r2SCAN predicts that cleavage along the (111) plane of cubic CuPd [Pm$\bar{3}$m, No. 221] (fracture surfaces ending in Cu and Pd layers respectively, originally 0.86 Å apart) has a rigid separation energy (at a rigid opening of 1.4 Å) of 2.600 J/m², a rigid separation energy (at a rigid opening of 1.9 Å) of 3.221 J/m², a rigid separation energy (at a rigid opening of 2.6 Å) of 3.679 J/m², a rigid separation energy (at a rigid opening of 3.6 Å) of 3.903 J/m² and a rigid separation energy (rigidly separated, far apart) of 3.968 J/m². r2SCAN predicts that cleavage through a sheet of interstitial Cu in the (10-10) plane of GaN [P63mc] (wurtzite structure, 1.51 Cu per nm² or 1 per 4 primitive cells of the plane, neutral cell, cut between atomic planes 1.84 Å apart, with Ga and N outermost on both sides) has a rigid separation energy (at a rigid opening of 0.25 Å) of 0.425 J/m², a rigid separation energy (at a rigid opening of 0.45 Å) of 1.018 J/m², a rigid separation energy (at a rigid opening of 0.65 Å) of 1.618 J/m², a rigid separation energy (at a rigid opening of 0.9 Å) of 2.262 J/m², a rigid separation energy (at a rigid opening of 1.4 Å) of 3.099 J/m² and a rigid separation energy (at a rigid opening of 2.2 Å) of 3.642 J/m². r2SCAN gives cleavage along the (100) plane of orthorhombic IrSi [Pnma, No. 62] (MnP-type, b < a < c, cleaved between atomic layers 0.76 Å apart, both faces Si-terminated) a rigid separation energy (at a rigid opening of 0.15 Å) of 0.201 J/m², a rigid separation energy (at a rigid opening of 0.3 Å) of 0.680 J/m², a rigid separation energy (at a rigid opening of 0.45 Å) of 1.297 J/m², a rigid separation energy (at a rigid opening of 0.54 Å) of 1.692 J/m², a rigid separation energy (at a rigid opening of 0.6 Å) of 1.957 J/m² and a rigid separation energy (at a rigid opening of 0.8 Å) of 2.796 J/m². r2SCAN predicts that (10$\bar{1}$0) cleavage with Ni occupying interstitial sites on the fracture plane in hexagonal AlN [P6$_3$mc, No. 186] (wurtzite phase, Ni areal density 1.62 nm⁻², i.e. 1 per 4 in-plane primitive cells, no net charge, cleavage between atomic layers separated by 1.79 Å, mixed Al/N termination on each side) has a rigid separation energy (at a rigid opening of 0.25 Å) of 0.497 J/m², a rigid separation energy (at a rigid opening of 0.45 Å) of 1.224 J/m², a rigid separation energy (at a rigid opening of 0.65 Å) of 1.986 J/m², a rigid separation energy (at a rigid opening of 0.9 Å) of 2.845 J/m², a rigid separation energy (at a rigid opening of 1.4 Å) of 4.088 J/m² and a rigid separation energy (at a rigid opening of 2.2 Å) of 5.023 J/m². r2SCAN predicts that cleavage on the (111) plane of PbSe [Fm-3m] (cut between atomic planes 1.78 Å apart, with Se outermost on one side and Pb on the other) has a rigid separation energy (at a rigid opening of 1.05 Å) of 1.008 J/m², a rigid separation energy (at a rigid opening of 1.4 Å) of 1.450 J/m², a rigid separation energy (at a rigid opening of 1.9 Å) of 1.905 J/m², a rigid separation energy (at a rigid opening of 2.6 Å) of 2.240 J/m² and a rigid separation energy (at a rigid opening of 3.6 Å) of 2.437 J/m². PBEsol predicts that (0001) cleavage with V replacing Co atoms at the fracture plane in hexagonal Co [P6$_3$/mmc, No. 194] (1 V per 4 primitive in-plane unit cells (planar density 4.78 × 10¹⁴ cm⁻²), electrically neutral cell, fracture plane between layers initially 1.98 Å apart) has a rigid separation energy (at a rigid opening of 0.57 Å) of 1.523 J/m². r2SCAN predicts that (111) cleavage with O occupying interstitial sites on the fracture plane in cubic Rh [Fm$\bar{3}$m, No. 225] (1 O per 4 primitive in-plane unit cells (planar density 4.0 × 10¹⁴ cm⁻²), electrically neutral cell, fracture plane between layers initially 2.19 Å apart) (remark: r2SCAN probably overstates the clean faces' magnetism) has a rigid separation energy (at a rigid opening of 2.2 Å) of 2.887 J/m² and a rigid separation energy (rigidly separated, far apart) of 3.051 J/m². r2SCAN predicts that (111) cleavage with Cd replacing Ir atoms at the fracture plane in cubic Ir [Fm$\bar{3}$m, No. 225] (1 Cd per 4 primitive in-plane unit cells (planar density 3.91 × 10¹⁴ cm⁻²), electrically neutral cell, fracture plane between layers initially 2.22 Å apart) has a rigid separation energy (at a rigid opening of 0.25 Å) of 0.492 J/m², a rigid separation energy (at a rigid opening of 0.45 Å) of 1.208 J/m², a rigid separation energy (at a rigid opening of 0.65 Å) of 1.932 J/m², a rigid separation energy (at a rigid opening of 0.9 Å) of 2.703 J/m², a rigid separation energy (at a rigid opening of 1.4 Å) of 3.709 J/m² and a rigid separation energy (at a rigid opening of 2.2 Å) of 4.364 J/m². r2SCAN gives cleavage on the (101) plane of ZrO2 [P42/nmc] (tetragonal structure, cut between atomic planes 1.17 Å apart, with O outermost on both sides) a rigid separation energy (at a rigid opening of 1.05 Å) of 1.967 J/m², a rigid separation energy (at a rigid opening of 1.4 Å) of 2.307 J/m², a rigid separation energy (at a rigid opening of 1.9 Å) of 2.559 J/m², a rigid separation energy (at a rigid opening of 2.6 Å) of 2.701 J/m², a rigid separation energy (at a rigid opening of 3.6 Å) of 2.757 J/m² and a rigid separation energy (rigidly separated, far apart) of 2.770 J/m². r2SCAN gives (100) cleavage with F occupying interstitial sites on the fracture plane in cubic Cu [Fm$\bar{3}$m, No. 225] (1 F per 4 primitive in-plane unit cells (planar density 3.92 × 10¹⁴ cm⁻²), electrically neutral cell, fracture plane between layers initially 1.79 Å apart) a rigid separation energy (at a rigid opening of 0.25 Å) of 0.175 J/m², a rigid separation energy (at a rigid opening of 0.45 Å) of 0.441 J/m², a rigid separation energy (at a rigid opening of 0.49 Å) of 0.497 J/m², a rigid separation energy (at a rigid opening of 0.65 Å) of 0.721 J/m², a rigid separation energy (at a rigid opening of 0.9 Å) of 1.033 J/m² and a rigid separation energy (at a rigid opening of 1.4 Å) of 1.479 J/m². r2SCAN predicts that (100) cleavage with Ta replacing Mo atoms at the fracture plane in cubic Mo [Im$\bar{3}$m, No. 229] (1 Ta per 4 primitive in-plane unit cells (planar density 2.52 × 10¹⁴ cm⁻²), electrically neutral cell, fracture plane between layers initially 1.58 Å apart) (remark: may be of another magnetic state; r2SCAN probably overstates the clean faces' magnetism) has a rigid separation energy (at a rigid opening of 2.2 Å) of 6.447 J/m² and a rigid separation energy (rigidly separated, far apart) of 7.634 J/m². r2SCAN predicts that cleavage on the (110) plane of CuAu [P4/mmm] (L10 structure, cut between atomic planes 1.42 Å apart, with Cu outermost on one side and Au on the other) has a rigid separation energy (at a rigid opening of 1.05 Å) of 1.457 J/m², a rigid separation energy (at a rigid opening of 1.4 Å) of 1.914 J/m², a rigid separation energy (at a rigid opening of 1.9 Å) of 2.364 J/m², a rigid separation energy (at a rigid opening of 2.6 Å) of 2.694 J/m², a rigid separation energy (at a rigid opening of 3.6 Å) of 2.858 J/m² and a rigid separation energy (rigidly separated, far apart) of 2.920 J/m².